Computed values

Pt3Ag [#65] by r2SCAN meta-GGA → N(E_F) including spin-orbit coupling 0.81 per eV per atom
BaInGa2Sn [Imm2] by r2SCAN meta-GGA → N(E_F) including spin-orbit coupling 0.23 per eV per atom
Ca2Pd4Sn3 [#64] by r2SCAN meta-GGA → N(E_F) including spin-orbit coupling 0.39 per eV per atom
Ca3Ga2Sb4 [#15] by r²SCAN+rVV10 → N(E_F) including spin-orbit coupling 0.013 per eV per atom